Calculated properties

crystal & space group & method & result \\
\hline
Sr2BiSbO6 & Pn-3, cubic & DFT-r2SCAN & Bi 6s orbital occupancy per atom 1.8; centre of gravity of the occupied Bi 6s states with respect to the top of the valence band -8.09 eV; Bi 6p orbital occupancy per atom 1.3; centre of gravity of the occupied Bi 6p states with respect to the top of the valence band -4.65 eV; Sb 5s orbital occupancy per atom 0.7; centre of gravity of the occupied Sb 5s states with respect to the top of the valence band -8.44 eV \\
ordered K1.5Li0.5ZnH4 & P-3m1, trigonal & DFT-r2SCAN & average atomic basin volume of potassium from Bader analysis 20.9 Å3; average atomic basin volume of lithium from Bader analysis 4.0 Å3; average atomic basin volume of zinc from Bader analysis 16.7 Å3; average atomic basin volume of hydrogen from Bader analysis 12.5 Å3 \\
CrSn2O5 & P-1 & r2SCAN+U & N(E_F) with SOC 0.18 per eV per atom \\
HgCr5Se8 & C2/m, monoclinic & DFT-r2SCAN & ρ × λ (worst axis) 184 ×10⁻¹⁶ Ω m²; current spin polarisation P 100 % \\
Rb3Pu2O7 & I4/mmm & DFT-r2SCAN & volume per atom 17.4 Å³ per atom \\
La2Sc2CSb2 & I4/mmm & DFT-r2SCAN & CIE L* 66; CIE a* -2; yellowness (b*) -4; CIE 1976 a,b chroma 4 \\
Ba2TmInSe5 & Cmc21, orthorhombic & r2SCAN+rVV10 & formation enthalpy -1.93 eV atom⁻¹ \\
GaSbI & C2/m, monoclinic & r2SCAN+rVV10 & conduction-band mass along the layers 0.28 m_0; electron effective mass for density of states calculations 0.88 m_0; N_c at 300 K 2.1e+19 cm^-3; energy separation to the next conduction band 0.70 eV; m_h* 0.26 m_0; intralayer hole effective mass 0.21 m_0 \\
YMn4Ga4Al4 & I4/mmm, tetragonal & DFT-r2SCAN & imaginary part of the interband dielectric function at 0.5 eV 77; imaginary part of the interband dielectric function at 0.75 eV 46; imaginary part of the interband dielectric function at 1 eV 38; imaginary part of the interband dielectric function at 1.25 eV 27; imaginary part of the interband dielectric function at 1.5 eV 20; imaginary part of the interband dielectric function at 2 eV 15 \\
Cs2ScInBr6 & R-3 & r2SCAN+rVV10 & formation enthalpy -1.78 eV atom⁻¹ \\
Bi6GeTe10 & R-3m & r2SCAN+rVV10 & first-neighbor distance r(Ge–Te) 3.01 angstrom; first-neighbor distance r(Bi–Te) 3.06 angstrom \\
C7H5Br2NS & P21/c & r2SCAN+rVV10 & average net Bader charge per C atom 0.07 e; average net Bader charge per H atom 0.18 e; average net Bader charge per N atom -1.33 e; average net Bader charge per S atom 0.08 e; average net Bader charge per Br atom -0.05 e \\